[transition-state theory on ωB97M-V//r2SCAN+rVV10] amorphous SiO2 with 4.1 OH/nm², reaction O-[C3H9Si]* + AlCl3 → O-AlCl2* + [C3H9Si]Cl at a full inhibitor layer of (dimethylamino)trimethylsilane (bound by SiMe3(NMe2) + H* → SiC3H9* + C2H7N; 2.8 per nm²), less one molecule per cell,, 1.45 nm² cell, gas at 10 Pa (remark: not checked against measurements; one patch of a glass that a learned potential made; the slab has a lower form; with estimated vibrations): log10 of the net rate per site in s⁻¹, ignoring competing reactions (150 °C) = -4.5, log10 of the net rate per site in s⁻¹, ignoring competing reactions (250 °C) = -1.2, log10 of the net rate per site in s⁻¹, ignoring competing reactions (350 °C) = -0.4
[DFT-r2SCAN] a-InGaZnO4 cooled at a rate of 3 × 10¹² K/s, Zn atom (bonded to 4 O; 3.11 Å from the defect) at an O vacancy holding two H (charge +2; as one H on metal and a hydroxyl; the missing O was bonded to 2 In, 1 Ga and 1 Zn; nearest metals Ga at 1.9 Å, Zn at 2.1 Å, In at 2.3 Å, In at 2.5 Å and Zn at 3.3 Å) (remark: not checked against measurements; a learned potential made the glass; without the cell's charged background, about 0.2 eV higher per unit of positive charge; with the core hole its sign may differ): initial-state Zn 1s binding-energy shift (relative to its element's mean in the defect-free film) = 0.39 eV, initial-state Zn 1s binding-energy shift (relative to the same atom without the defect) = 0.42 eV